[r2SCAN] Ga4AlBAs6 (P3m1) (remark: doubtful: the gap is so narrow that the bands may be inverted): conduction-band effective mass = 0.09 m_e
[optB88-vdW] Ba2SrS3 (P-3m1): conduction-band effective mass = 0.44 m_e
[PBEsol] CaHAs (Pnma): conduction-band effective mass = 0.46 m_e
[TASK] BaGeTe2 (R-3m): conduction-band effective mass = 0.26 m_e
[PBEsol] Al4P2AsSb (P-42m): conduction-band effective mass = 0.20 m_e
[MS2] CsBeBrCl2 (Cc): conduction-band effective mass = 0.43 m_e
[r2SCAN] Y2O2Te (P-3m1): conduction-band effective mass = 0.63 m_e
[LDA] CaAl2SeTe3 (P1) (remark: doubtful): conduction-band effective mass = 0.54 m_e
[PBEsol] Al5P3As2 (R3m): conduction-band effective mass = 0.32 m_e
[PBEsol+D3(BJ)] K2Li4BiSb (Pmm2) (remark: doubtful: it relaxed to a cell whose proportions differ from the given one's by over 8%): conduction-band effective mass = 0.19 m_e
[HLE17] KNaCu2TeSe (C2/m): conduction-band effective mass = 0.17 m_e
[r2SCAN+D3(BJ)-ATM] Na2CdSnO4 (I-4): conduction-band effective mass = 0.35 m_e
[PBEsol] Y2OSeF2 (R-3m): conduction-band effective mass = 1.06 m_e
[WC] NaGeP (P3m1): conduction-band effective mass = 0.25 m_e
[PBEsol] BaY2O4 (Cmcm): conduction-band effective mass = 0.60 m_e
[r2SCAN] Be3Hg2ZnS6 (P3m1): conduction-band effective mass = 0.26 m_e